Simulation summary

dissociation of adsorbed cyclo[C(CH2CH)CH(O)CHCHCHCH] into cyclo[C(CHCH)CH(O)CHCHCHCH]* and H* on Ru(10-11) was studied in r²SCAN+rVV10//rev-vdW-DF2 (remark: the same calculation in rev-vdW-DF2 missed its lab check), where its reaction barrier measured from the adsorbed reactant equals 0.33 eV.

the reaction Mo(CH2CHCH2)Cp(CO)2* → Mo(CH2CHCH2)Cp(CO)* + CO* on Mo(110) precovered with 1.7 CH2CHCH2 per nm² (1.75 nm² cell) was studied in r²SCAN+rVV10//rev-vdW-DF2 (remark: the same calculation in rev-vdW-DF2 missed its lab check on clean surfaces' barriers; an adsorbed state may be short-lived), where its reaction barrier measured from the adsorbed reactant equals 0.06 eV.

CCHCC* → CHC* + C2* over the Si-terminated (011) facet of PtSi (b < a < c) was studied in rev-vdW-DF2 (remark: this method missed its lab check), where its reaction barrier measured from the adsorbed reactant equals 2.10 eV.

decomposition of adsorbed Ir(PF3)2 to adsorbed Ir(PF3) and adsorbed PF3 on Al/Ir-terminated IrAl(110) was studied in r²SCAN+rVV10//rev-vdW-DF2 (remark: the same calculation in rev-vdW-DF2 missed its lab check; an earlier saddle may be higher), where its reaction barrier measured from the adsorbed reactant equals 1.28 eV.

the reaction SiCl2F2* → SiClF2* + Cl* on Si-terminated C49-TiSi2(021) (axes a < c < b) was studied in optB88-vdW//rev-vdW-DF2 (remark: the same calculation in rev-vdW-DF2 missed its lab check; the saddle is mainly another motion than the bond's breaking), where its reaction barrier measured from the adsorbed reactant equals 0.52 eV and its transition-state energy referenced to the vapor-phase reactant equals 0.13 eV.

SiHCl3* → SiHCl2* + Cl* on the Si-terminated tetragonal MoSi2(112) surface was studied in RPBE//rev-vdW-DF2 (remark: the reactant is unbound in this method, so this means little), where its reaction barrier measured from the adsorbed reactant equals 0.81 eV.

the fragmentation of adsorbed Co(PF3)2 into Co(PF3) and PF3 adspecies on Si-terminated CoSi2(111) was studied in RPBE//rev-vdW-DF2, where its reaction barrier measured from the adsorbed reactant equals 0.76 eV.

the reaction Si3H8* → SiH3SiHSiH3* + H* on Ni/Si-terminated NiSi(111) precovered with 2.6 Si per nm² (1.16 nm² cell) was studied in optB88-vdW//rev-vdW-DF2 (remark: the same calculation in rev-vdW-DF2 missed its lab check on clean surfaces' barriers), where its reaction barrier measured from the adsorbed reactant equals 0.28 eV, its reverse activation barrier from the separately adsorbed products equals 1.09 eV and its transition-state energy referenced to the vapor-phase reactant equals -0.35 eV.